Simulation summary

Within r2SCAN, Si3Ge (P-4m2) with Zn on 2.08% of the Si sites (7.5×10²⁰ cm⁻³) (ordered alloy, periodic array of neutral dopants, site beside 2 Si and 2 Ge, at the undoped r2SCAN lattice, site symmetry mm2, no spin-orbit coupling) (remark: not checked against measurements; another form is close in energy, and other methods may prefer it) is found to have a separation above the conduction band edge of the valley at 0.33 of the way from Γ to Z, undoped host of 0.189 eV and a variation with doping of Ec − E_CBM for the valley at 0.33 of the way from Γ to Z of 0.007 eV.

Si3Ge in the P-4m2 structure with 1.04% substitution of Si by P (dopant density 3.8×10²⁰ cm⁻³) (ordered alloy, periodic array of neutral dopants, site beside 4 Si, at the undoped r2SCAN lattice, site symmetry -42m, no spin-orbit coupling) was studied in r2SCAN (remark: not checked against measurements; another form is close in energy, and other methods may prefer it), where its separation above the conduction band edge of the valley at 0.33 of the way from Γ to Z, undoped host equals 0.189 eV and its variation with doping of Ec − E_CBM for the valley at 0.33 of the way from Γ to Z equals -0.018 eV.

Within r2SCAN, Si3Ge (P-4m2) with N on 1.56% of the Ge sites (1.9×10²⁰ cm⁻³) (ordered alloy, periodic array of neutral dopants, at the undoped r2SCAN lattice, site symmetry m, no spin-orbit coupling) (remark: not checked against measurements; another form is close in energy, and other methods may prefer it) is found to have a separation above the conduction band edge of the valley at 0.33 of the way from Γ to Z, undoped host of 0.189 eV.